* Rb$_{2}$Zn(N$_{3}$)$_{4}$ (Pca2$_{1}$): r2SCAN meta-GGA formation energy 0.1 eV/atom